We ran vdW-DF3-opt2 on BaCdSnO4 (space group Pmc21) and found that its alloy formation enthalpy from the Pbam parent compounds Ba2SnO4 and Cd2SnO4 is 22.43 meV atom⁻¹.

We ran vdW-DF3-opt2 on BaCd3Sn2O8 (space group Pm, #6) and found that its alloy formation enthalpy from the Pbam parent compounds Ba2SnO4 and Cd2SnO4 is 26.41 meV atom⁻¹.